DFT results

1. SrPd (P63/mmc): r2SCAN meta-GGA electrons per atom (filled shells, Pd 4d) 9.7, band centre from the Fermi level (filled shells, Pd 4d) -2.75 eV
2. monoclinic intermetallic MgZnGa3 (P2_1/m, no. 11): r2SCAN meta-GGA colour CIELAB (L*) 92, colour CIELAB (a*) 0.00, colour CIELAB (b*) 0.00, colour CIELAB (C*) 0.00
3. Tl2HfI4Cl2 (C2/m): r²SCAN+rVV10 electron mass within layers 1.0 m_e, electron density of states mass 1.2 m_e, effective density of conduction states at 300 K 3.5e+19 per cm³, distance to the next conduction band 0.52 eV, hole mass 0.94 m_e, hole mass within layers 0.85 m_e
4. SrAgInSn2 (I-4m2): r2SCAN meta-GGA mean Bader basin volume (Sr) 22.3 Å³, mean Bader basin volume (Ag) 25.6 Å³, mean Bader basin volume (In) 26.9 Å³, mean Bader basin volume (Sn) 32.8 Å³
5. orthorhombic C7H7N3 (Pca2_1, no. 29): r²SCAN+rVV10 shifted to the HSE06 gap refractive index at 589 nm (along a) 2.39, refractive index at 589 nm (along b) 1.80, refractive index at 589 nm (along c) 1.74
6. monoclinic SnGe4O9 (C2, no. 5): r2SCAN meta-GGA electrons per atom (filled shells, Ge 4p) 1.0, band centre from the valence band top (filled shells, Ge 4p) -5.05 eV, electrons per atom (filled shells, O 2p) 5.0, band centre from the valence band top (filled shells, O 2p) -3.26 eV
7. rhombohedral cerium cobalt boride CeCo12B6 (R-3m, no. 166): r2SCAN meta-GGA log moment slope with log volume 1.44, hydrostatic bulk modulus 221 GPa
8. Ag2Al2Se3S (C2): r2SCAN meta-GGA distance to the next valence band 0.20 eV
9. monoclinic barium gallium fluoride BaGaF5 (C2/c, no. 15): r2SCAN meta-GGA mean electron effective mass 0.58 electron masses
10. orthorhombic rubidium lanthanum mercury sulfide RbLaHgS3 (Cmcm, no. 63): r²SCAN+rVV10 hole mass (along b) 0.99 m_e, hole mass (along a) 2.8 m_e, hole mass (along c) 3.2 m_e
11. orthorhombic yttrium palladium telluride Y2PdTe3 (Pnma, no. 62): r²SCAN+rVV10 volume 26.5 Å³ per atom
12. MnP-type PdGe (Pnma): r2SCAN meta-GGA plasma frequency 5.16 eV, rms Fermi velocity 8.04 ×10⁵ m/s, resistivity times mean free path 15.3 ×10⁻¹⁶ Ω m², lowest plasma frequency 4.67 eV, highest plasma frequency 5.46 eV, resistivity times mean free path along best axis 13.1 ×10⁻¹⁶ Ω m²
13. orthorhombic Ca5Ge2Te2 (Cmce, no. 64): r²SCAN+rVV10 mean electron effective mass 0.97 electron masses
14. orthorhombic strontium cerium zinc nitride SrCe2ZnN4 (Cmcm, no. 63): r²SCAN + SOC valence spin splitting 0.00 meV, valence spin splitting coefficient α 0.00 eV Å, conduction spin splitting 0.00 meV, conduction spin splitting coefficient α 0.00 eV Å
15. tetragonal intermetallic SrScBi (I4/mmm, no. 139): r²SCAN+rVV10 formation energy -0.83 eV per atom
16. trigonal ordered NaSe0.75S0.25 (P3m1, no. 156): HSE06 hybrid DFT computed band gap 1.59 eV
17. BaAg4Cu3F12 (Im-3): r2SCAN meta-GGA nearest neighbours (Cu–F) 1.89 Å, nearest neighbours (Ag–F) 2.37 Å, nearest neighbours (Ba–F) 3.06 Å
18. orthorhombic LaFeO3 (lanthanum ferrite) (Imma, no. 74): r²SCAN+U distance to the next valence band of its spin 0.04 eV
19. tetragonal LaRuSiN (P4/nmm, no. 129): r2SCAN meta-GGA mean interband ε2 from 800 to 2500 nm 23
20. orthorhombic intermetallic LaZnAl (Imm2, no. 44): r2SCAN meta-GGA bulk modulus 57 GPa
21. orthorhombic intermetallic HfPtAl2 (Cmcm, no. 63): r2SCAN meta-GGA volume 16.8 Å³ per atom
22. rhombohedral cesium lead chloride Cs6PbCl8 (R-3, no. 148): r²SCAN+rVV10 mean Bader basin volume (Cs) 37.4 Å³, mean Bader basin volume (Pb) 23.9 Å³, mean Bader basin volume (Cl) 35.8 Å³
23. Ba2Au4Ga3Si (P-4m2): r2SCAN meta-GGA colour CIELAB (L*) 84, colour CIELAB (a*) -2, colour CIELAB (b*) 4, colour CIELAB (C*) 4
24. YNb2Ru2 (I4/mmm), 99Ru Mössbauer spectrum: r2SCAN meta-GGA isomer shift against Ru metal (Ru) 0.40 mm/s, quadrupole coupling (Ru) -0.64 mm/s, field gradient Vzz (Ru) -8.32 ×10²¹ V/m², field gradient's asymmetry (Ru) 0.00